Computed values

Formula, Symmetry, Theory, Formation energy per atom [eV/atom]
Cr1 Fe1 N4 Sc1 Y1, C2/m, r²SCAN, -1.24
Al2 Mn4 Mo1 Ta1, P4/mmm, r²SCAN, -0.18
In1 Re1 S3, P-31m, r²SCAN+rVV10, -0.47
Ni8 Rh8 Sc6 Si7, Fm-3m, r²SCAN, -0.90
niobium oxide phosphate, P-1, r²SCAN, -2.66
Co6 O7, C2/m, r²SCAN+U+rVV10, -1.12
O2 Sn1 Th2, I4/mmm, r²SCAN, -2.76
Al2 Au1 S5 Ti1, Pc, r²SCAN+rVV10, -1.16